{"formula": "rock salt MgO", "case": "interstitial As atom (As_i), charge state -1", "xc": "HSE06", "nearest-neighbor As–O distance [Å]": 1.78, "k_stretch(As–O) for the nearest O [eV/Å²]": 27.5, "As–Mg interatomic distance (3 closest Mg neighbours) [Å]": 2.23, "spring constant along the As–Mg axis for each of the 3 nearest Mg atoms [eV/Å²]": 14.6}